Computed values

Ru2Ni (space group Cmcm, No. 63) was studied in DFT (r2SCAN), where its average net Bader charge per Ni atom equals 0.00 e and its average net Bader charge per Ru atom equals 0.00 e. FeZr2P (space group Amm2, No. 38) was studied in DFT (r2SCAN), where its average net Bader charge per Zr atom equals 1.36 e, its average net Bader charge per Fe atom equals -0.96 e and its average net Bader charge per P atom equals -1.77 e. ZnIr4Rh5 (space group P4/mmm, No. 123) was studied in DFT (r2SCAN), where its average net Bader charge per Rh atom equals 0.00 e, its average net Bader charge per Ir atom equals -0.10 e and its average net Bader charge per Zn atom equals 0.38 e. RbGaO2 (space group Pbca) was studied in DFT (r2SCAN), where its average net Bader charge per Rb atom equals 0.84 e, its average net Bader charge per Ga atom equals 1.92 e and its average net Bader charge per O atom equals -1.38 e. Within r2SCAN+rVV10, KInSiS4 (space group Cmcm) is found to have an average net Bader charge per K atom of 0.83 e, an average net Bader charge per In atom of 1.38 e, an average net Bader charge per Si atom of 2.71 e and an average net Bader charge per S atom of -1.23 e. RbKHfO3 (space group C2/c) was studied in DFT (r2SCAN), where its average net Bader charge per Rb atom equals 0.85 e, its average net Bader charge per K atom equals 0.83 e, its average net Bader charge per Hf atom equals 2.54 e and its average net Bader charge per O atom equals -1.40 e. Within DFT (r2SCAN), HoMoO4Cl (space group C2/m) is found to have an average net Bader charge per Ho atom of 2.27 e, an average net Bader charge per Mo atom of 2.77 e, an average net Bader charge per O atom of -1.08 e and an average net Bader charge per Cl atom of -0.74 e. Within DFT (r2SCAN), Sm3Ba3NaSi6O20 (space group Ama2, No. 40) is found to have an average net Bader charge per Na atom of 0.90 e, an average net Bader charge per Ba atom of 1.66 e, an average net Bader charge per Sm atom of 2.27 e, an average net Bader charge per Si atom of 3.31 e and an average net Bader charge per O atom of -1.63 e. Within DFT (r2SCAN), Zn9Cu2Sr3 (space group Immm, No. 71) is found to have an average net Bader charge per Sr atom of 1.34 e, an average net Bader charge per Cu atom of -0.43 e and an average net Bader charge per Zn atom of -0.35 e. Within DFT (r2SCAN), Co3HfSc2 (space group P4/mmm, No. 123) is found to have an average net Bader charge per Sc atom of 1.45 e, an average net Bader charge per Hf atom of 1.36 e and an average net Bader charge per Co atom of -1.42 e. Within DFT (r2SCAN), AlPt2HfLa (space group I-4m2, No. 119) is found to have an average net Bader charge per La atom of 1.61 e, an average net Bader charge per Hf atom of 1.58 e, an average net Bader charge per Pt atom of -2.37 e and an average net Bader charge per Al atom of 1.54 e. Zr2CrCaN4 (space group Cmcm, No. 63) was studied in DFT (r2SCAN), where its average net Bader charge per Ca atom equals 1.49 e, its average net Bader charge per Cr atom equals 1.36 e, its average net Bader charge per Zr atom equals 2.12 e and its average net Bader charge per N atom equals -1.77 e. Within DFT (r2SCAN), C16 Zr2Ni (space group I4/mcm) is found to have an average net Bader charge per Zr atom of 0.74 e and an average net Bader charge per Ni atom of -1.48 e. Within r2SCAN+rVV10, AcBr3 (space group P63/m, No. 176) is found to have an average net Bader charge per Ac atom of 2.18 e and an average net Bader charge per Br atom of -0.73 e. SnAs2 (space group Pa-3, No. 205) was studied in r2SCAN+rVV10, where its average net Bader charge per Sn atom equals 0.90 e and its average net Bader charge per As atom equals -0.45 e. Within r2SCAN+rVV10, Sc3Te4 (space group Pbam) is found to have an average net Bader charge per Sc atom of 1.61 e and an average net Bader charge per Te atom of -1.21 e. Within DFT (r2SCAN), Ga2Y5Ge (space group I4/mcm, No. 140) is found to have an average net Bader charge per Y atom of 1.36 e, an average net Bader charge per Ga atom of -2.10 e and an average net Bader charge per Ge atom of -2.43 e. Within DFT (r2SCAN), InCdAgF6 (space group P42nm, No. 102) is found to have an average net Bader charge per Ag atom of 0.81 e, an average net Bader charge per Cd atom of 1.54 e, an average net Bader charge per In atom of 2.20 e and an average net Bader charge per F atom of -0.76 e. Within DFT (r2SCAN), In6Ni4Ca (space group I-42m, No. 121) is found to have an average net Bader charge per Ca atom of 1.36 e, an average net Bader charge per Ni atom of -0.55 e and an average net Bader charge per In atom of 0.14 e. Within DFT (r2SCAN), Pt2Te (space group P63/mmc, No. 194) is found to have an average net Bader charge per Pt atom of -0.27 e and an average net Bader charge per Te atom of 0.55 e. Within DFT (r2SCAN), Sc3Sb (space group Pmmn, No. 59) is found to have an average net Bader charge per Sc atom of 0.73 e and an average net Bader charge per Sb atom of -2.18 e. Within DFT (r2SCAN), IrAcF7 (space group P21, No. 4) is found to have an average net Bader charge per Ac atom of 2.55 e, an average net Bader charge per Ir atom of 2.22 e and an average net Bader charge per F atom of -0.68 e. Within DFT (r2SCAN), Ti2MnS4 (space group R3m, No. 160) is found to have an average net Bader charge per Mn atom of 1.24 e, an average net Bader charge per Ti atom of 1.74 e and an average net Bader charge per S atom of -1.18 e. Within DFT (r2SCAN), Mn2Pd5Au (space group Pbam) is found to have an average net Bader charge per Mn atom of 0.99 e, an average net Bader charge per Pd atom of -0.30 e and an average net Bader charge per Au atom of -0.47 e.